Computed values

* Pb4SnSe3Te2 (R3m), -1.5% biaxial strain in the (11-20) plane: PBEsol volume 29.3 Å³/atom
* Rb2KAu3Bi2 intermetallic (R-3m), +4.5% shear strain between [0001] and [11-20]: r2SCAN+D3(BJ) theoretical band gap 1.21 eV
* MnP-type vanadium monosulfide, -1.6% biaxial strain in the (010) plane: LDA density of states within about 0.2 eV of the Fermi level 0.912 states/eV per atom
* Cu2ZnGeSTe3 (Cm): MACE-MPA-0 (machine-learned potential) volume 25.8 Å³/atom
* C7H6FN3O4S2 (P1): HSE06+D3 (remark: doubtful) mean electron effective mass 5.93 m_e
* calcium iridium oxide Ca3IrO6 (Fm-3m): AM05 net magnetic moment 0.14 μB/atom
* Pt2Al3 (P-3m1), +2.25% shear strain between [0001] and [1-100]: TM density of states within about 0.2 eV of the Fermi level 0.174 states/eV per atom, energy relative to the unstrained cell 2.045 meV/atom, shear stress 1.847 GPa
* MgGaSiN3 (Cc): r²SCAN mean distance from the Mg site to its 4 nearest neighbours 2.095 Å
* FeMn2PtNi4 intermetallic (Pmmm): PBEsol+SOC (remark: not the ground state) density of states within about 0.2 eV of the Fermi level 1.038 states/eV per atom, largest spin moment on one atom 3.384 μB, largest orbital moment on one atom, in size 0.079 μB
* MnPt7 (I4/mmm): MACE-MPA-0 (machine-learned potential) (remark: without LO-TO splitting) highest zone-center phonon frequency 198 cm-1
* titanium platinum sulfide TiPtS4 (P-3m1): rev-vdW-DF2 density of states within about 0.4 eV of the Fermi level 0.248 states/eV per atom
* HMnOI (Pmc2_1): r2SCAN+rVV10 net magnetic moment 0.00 μB/atom
* As2S2Se (R3m), +1% biaxial strain in the (0001) plane, other dimensions held: HLE17 mean electron effective mass 0.22 m_e
* Ti2CN (C2/m), +3% uniaxial strain along [100]: PBEsol density of states within about 0.2 eV of the Fermi level 0.326 states/eV per atom, energy relative to the unstrained cell 12.04 meV/atom, uniaxial stress, positive in tension 13.91 GPa
* sodium scandium silver chloride NaScAg2Cl6 (R3), at 6 GPa: PBEsol volume 20.4 Å³/atom
* Nb2TiGeC4 (P3m1): r²SCAN bulk modulus 184 GPa
* potassium peroxide (Cmce): HSE06 theoretical band gap 4.00 eV
* hafnium zirconium oxide Hf3ZrO2 (C2/m): SevenNet-0 (machine-learned potential) volume 15.8 Å³/atom
* Nb6MoRu intermetallic (I4/mmm): PBEsol density of states within about 0.2 eV of the Fermi level 0.628 states/eV per atom
* Si4CSn3 (Pmm2), -1% biaxial strain in the (001) plane: GFN1-xTB (tight binding) volume 21.2 Å³/atom
* LuAg5 (C2/m): SevenNet-0 (machine-learned potential) shear modulus (Hill average) 18.65 GPa, Young's modulus (Hill average) 51.79 GPa, Poisson's ratio (Hill average) 0.388, longitudinal speed of sound in a polycrystal 3.160 km/s, transverse speed of sound in a polycrystal 1.350 km/s, elastic Debye temperature 169.3 K
* chromium titanium hafnium nitride CrTi2HfN4 (R3m), at 2 GPa: r²SCAN net magnetic moment 0.29 μB/atom
* Y5Cu4Ga intermetallic (P4/mmm): vdW-DF3-opt1 theoretical band gap 0.00 eV
* Hg3SSe2 (P3m1), -1% uniaxial strain along [0001]: CAM-B3LYP theoretical band gap 2.26 eV